| Formula | Space group | Method | Result |
|---|---|---|---|
| Ta5Mo4Fe | R-3m | r²SCAN | volumetric mass density 13.78 g/cm^3; energy relative to competing phases 34 meV per atom; energy of cohesion 6.84 eV atom⁻¹; density of states at the Fermi level 0.55 per eV per atom |
| GaCu7 | Fm-3m | r2SCAN, for the best-conducting or the mean polarisation | energy of the first plasmon for the polarisation of highest conductivity or averaged over polarisations 11.06 eV |